Calculated properties

| crystal | symmetry | case | method | remark | result |
|---|---|---|---|---|---|
| Bi2Sb2Se3STe2 | Pm, #6 | - | PET-OMAD-S+D3(BJ) (machine-learned potential) | - | volume 27 Å³/atom |
| lanthanum cerium hydride LaCeH6 | R-3m, #166 | - | MACE-MPA-0 (machine-learned potential) | - | energy of formation -0.6 eV/atom |
| AlTaSe2Te2 | - | two-dimensional (2D) nanosheet, +3% uniaxial strain along the shortest lattice vector | SevenNet-l3i5 (machine-learned potential) | doubtful: it relaxed to a cell whose proportions differ from the given one's by over 8% | energy relative to the unstrained cell 3.499 meV/atom; uniaxial stress, positive in tension 0.895 N/m |
| lead titanium tin oxide Pb2TiSnO6 | P4/mmm, #123 | - | GGA-PBE | doubtful | calculated band gap 2.2 eV |
| strontium titanium tin oxide Sr2TiSnO6 | P4/mmm, #123 | uniaxial [100] strain of +1% | GGA-PBEsol | - | calculated band gap 2.9 eV |
| In2Ga3P4As | Imm2 | -1.6% biaxial strain in the (010) plane | GGA-PBE | - | longest distance from In to its first shell of neighbours 2.545 Å; strain normal to the (010) plane 0.982 % |
| Ge3Si | R3m, #160 | - | GGA-PBE | - | volume 23 Å³/atom |
| vanadium platinum selenide VPtSe4 | P2/m, #10 | - | PBE+D3(BJ) | - | lattice constant a 5.359 Å; lattice constant b 3.569 Å; lattice constant c 6.287 Å; density 7.759 g/cm³; mean distance to the nearest neighbour 2.505 Å; β of the conventional cell 90.18 ° |